Calculated properties

Within GGA-PBEsol, ZrPt₃Ge₂Si₂ in #6 is found to have a V/N of 16.9 A^3/atom.